DFT results

When ScNb₂Pd intermetallic (#51) is calculated with DFT (r2SCAN), the density is 7.80 g/cm³, the cohesive energy is 5.66 eV/atom and the states at Fermi level is 0.915 per eV per atom. When Tl2ZrO3 (P21/m) (no spin) is calculated with DFT (r2SCAN), the density is 8.38 g/cm³ and the cohesive energy is 5.23 eV/atom. When the hafnium titanium selenide HfTi₂Se₄ (#58) is calculated with r2SCAN+rVV10, the density is 6.89 g/cm³, the energy above competing phases is 97 meV/atom, the cohesive energy is 5.22 eV/atom and the states at Fermi level is 0.49 per eV per atom. We ran r2SCAN+rVV10 on MnGeS3 (P21) and found that its density is 3.30 g/cm³, its energy above competing phases is 31 meV/atom and its cohesive energy is 4.01 eV/atom. When the vanadium gold phosphide V₂Au₃P₃ (#166) is calculated with r2SCAN+rVV10, the density is 10.51 g/cm³, the energy above competing phases is 102 meV/atom, the cohesive energy is 4.39 eV/atom and the states at Fermi level is 0.46 per eV per atom. We ran DFT (r2SCAN) on U₂Ir₃Ga intermetallic (#57) and found that its density is 17.68 g/cm³, its cohesive energy is 6.60 eV/atom and its states at Fermi level is 0.821 per eV per atom. When MnGeTe₃ (#148) is calculated with DFT (r2SCAN), the density is 5.70 g/cm³, the energy above competing phases is 2 meV/atom, the cohesive energy is 3.05 eV/atom and the states at Fermi level is 0.42 per eV per atom. We ran r2SCAN+rVV10 on the copper tantalum selenide CuTa₂Se₄ (#156) (no spin) and found that its density is 8.74 g/cm³, its cohesive energy is 5.28 eV/atom and its states at Fermi level is 0.379 per eV per atom. When the cobalt gallium antimonide CoGaSb₂ (#63) is calculated with r2SCAN+rVV10, the density is 7.37 g/cm³, the energy above competing phases is 392 meV/atom, the cohesive energy is 3.19 eV/atom and the states at Fermi level is 0.33 per eV per atom. When CoRh₃Zn₄ intermetallic (#229) is calculated with DFT (r2SCAN), the density is 9.92 g/cm³, the energy above competing phases is 50 meV/atom, the cohesive energy is 3.71 eV/atom and the states at Fermi level is 0.29 per eV per atom. We ran DFT (r2SCAN) on the iron nickel germanide FeNi₅Ge₂ (#141) and found that its density is 9.08 g/cm³, its energy above competing phases is 66 meV/atom, its cohesive energy is 4.62 eV/atom and its states at Fermi level is 0.84 per eV per atom. We ran DFT (PBEsol) on TcCo₂Pt intermetallic (#63) and found that its density is 13.89 g/cm³, its energy above competing phases is 106 meV/atom and its states at Fermi level is 1.18 per eV per atom. When Ge₃MoO₉ (#1) is calculated with DFT (r2SCAN), the density is 4.94 g/cm³, the energy above competing phases is 125 meV/atom and the cohesive energy is 5.07 eV/atom. When ScSi₂O₆ (#11) is calculated with DFT (r2SCAN), the density is 3.00 g/cm³, the energy above competing phases is 33 meV/atom and the cohesive energy is 6.46 eV/atom. When Al2Sn3N4 (P-3m1) is calculated with r2SCAN+rVV10, the density is 5.91 g/cm³, the energy above competing phases is 130 meV/atom, the cohesive energy is 4.74 eV/atom and the states at Fermi level is 0.28 per eV per atom. In experiments on MnB2 (P6/mmm), the density is 5.3 g/cm³. When the manganese boride MnB₂ (#191) is calculated with revTPSS, the density is 5.66 g/cm³ and the states at Fermi level is 0.14 per eV per atom.